Calculated properties

bare Re(0001), ordered monolayer of the carboxylic acid C19H38O2 (R-COOH → RCOO* + ½ H2, R = octadecyl), 4.36 molecules per nm², 2 per cell by BEEF-vdW on rev-vdW-DF2 geometries (remark: not checked against measurements) → per-molecule reaction energy ΔE_r (from the uncoated surface and gaseous reactant, ΔE_r < 0 favorable) -2.34 eV, work function of the bare surface 5.24 eV
Zn_3 cluster on monolayer MoSe2, lowest form found, unreacted with the surface by PBEsol (remark: the same calculation in r2SCAN+rVV10 missed its lab check) → energy released per atom when isolated adatoms aggregate into the cluster (positive if exothermic) 0.28 eV, E_detach (one atom to an isolated adatom) 0.58 eV, energy per metal atom referenced to the bulk phase of the metal 1.12 eV, binding energy per atom relative to free atoms (positive = bound) 0.46 eV
single-layer WSe2, one impact of a neutral 50 eV Ar atom, incident along the normal, aimed at a point 0.1 Å from the middle of the widest gap between the top atoms, on a line that passes 1.81 Å from Se at the top and 1.94 Å from Se at the top, slab at 0 K, depths below the host's highest atom, negative above it by r2SCAN molecular dynamics (remark: one trajectory, not a mean) → substrate kinetic energy E_k at 135.6 fs 7.98 eV, substrate kinetic energy E_k at 474.7 fs 10.33 eV
amorphous indium zinc oxide with an atomic In:Zn ratio of 1:1, Zn atom (bonded to 4 O; 3.54 Å from the defect) (the lower in coupling of 2 such) at an O vacancy (charge +2; the missing O was bonded to 1 In and 2 Zn; nearest metals Zn at 2.0 Å, In at 2.1 Å, Zn at 2.4 Å, Zn at 3.4 Å and Zn at 3.4 Å) by r2SCAN (remark: such values missed their lab check; a learned potential made the glass; includes a lasting rearrangement of the glass) → ⁶⁷Zn quadrupole coupling C_Q (eQV_zz/h) 15.7 MHz, electric field gradient asymmetry parameter 0.83